Computed values

Crystal  System  Method  Remark  Result
gas-phase ligand exchange Cu(Me-amd) + Al(CH3)3 → Cu(CH3) + Al(Me-amd)(CH3)2  Me-amd: N,N'-dimethylacetamidinate  PW6B95-D3(BJ)//ωB97X-D3(BJ)  not checked against measurements  ΔH of reaction at 298 K -128.8 kJ/mol
gas-phase oxidative addition of H2 to Fe(CO)4 to form FeH2(CO)4  -  r²SCAN-D4//ωB97X-D3(BJ)  the same calculation in ωB97M-V missed its lab check on transition metals' reaction enthalpies  ΔH of reaction at 298 K -95.2 kJ/mol
gas-phase reaction Al(C2H5)Br2 → Al(CH2)Br2 + CH3  -  ωB97M(2)//PBE0-D3(BJ)  not checked against measurements  molar reaction enthalpy at 298 K 355.2 kJ/mol
the gas-phase ligand exchange SiBr4 + Zn(C2H5)2 → SiBr3CH2CH3 + Zn(C2H5)Br  -  PW6B95-D3(BJ)//ωB97X-D3(BJ)  not checked against measurements  ΔH of reaction at 298 K -125.2 kJ/mol
the gas-phase reaction ZrCl3(OiPr) → ZrCl3(OH) + propene  -  ωB97M-V//PBE0-D3(BJ) in PySCF  not checked against measurements  enthalpy change of the reaction at 298 K 79.6 kJ/mol
gas-phase reaction Al(EtCp) → Al(CH3) + cyclo[C(CH2)CHCHCHCH]  -  RPBE//PBE0-D3(BJ)  not checked against measurements  molar reaction enthalpy at 298 K 208.9 kJ/mol
gas-phase reaction TiMe4 + NH3 → TiMe3(NH2) + CH4  -  ωB97M-V//PBE0-D3(BJ)  not checked against measurements  enthalpy change of the reaction at 298 K -109.9 kJ/mol; G(products) − G(reactants) at 298 K and 1 bar -116 kJ/mol; G(products) − G(reactants) at 500 K and 1 bar -121 kJ/mol; G(products) − G(reactants) at 700 K and 1 bar -124 kJ/mol
formation of Ti(N(CH3)2)I3 and Al(N(CH3)2)2I from TiI4 and Al(N(CH3)2)3 via gas-phase ligand exchange  -  ωB97M-V//ωB97X-D3(BJ)  not checked against measurements  ΔH of reaction at 298 K -57.1 kJ/mol; ΔG_rxn (100 °C, 1 bar) -71.8 kJ/mol; ΔG_rxn (200 °C, 1 bar) -75.8 kJ/mol; ΔG_rxn (300 °C, 1 bar) -79.8 kJ/mol; ΔG_rxn (400 °C, 1 bar) -83.8 kJ/mol
gas-phase reaction SeH(OEt) → SeH(OH) + C2H4  -  ωB97M-V//PBE0-D3(BJ)  not checked against measurements  enthalpy change of the reaction at 298 K 67.2 kJ/mol; G(products) − G(reactants) at 298 K and 1 bar 22 kJ/mol; G(products) − G(reactants) at 500 K and 1 bar -10 kJ/mol; G(products) − G(reactants) at 700 K and 1 bar -41 kJ/mol
gas-phase reaction BCl2(OEt) → BCl2(OH) + C2H4  -  ωB97M-V//PBE0-D3(BJ)  not checked against measurements  enthalpy change of the reaction at 298 K 63.6 kJ/mol; G(products) − G(reactants) at 298 K and 1 bar 18 kJ/mol; G(products) − G(reactants) at 500 K and 1 bar -15 kJ/mol; G(products) − G(reactants) at 700 K and 1 bar -47 kJ/mol
gas-phase reaction Al(CH3)2I → Al(CH2)I + CH4  -  r²SCAN-D4//PBE0-D3(BJ)  not checked against measurements  molar reaction enthalpy at 298 K 278.8 kJ/mol
gas-phase reaction SnH3(iBu) → SnH4 + Me2C=CH2  -  PBE0-D3(BJ)  not checked against measurements  enthalpy change of the reaction at 298 K 93.0 kJ/mol; ΔS_rxn at 298 K and 1 bar 134 J/(mol K)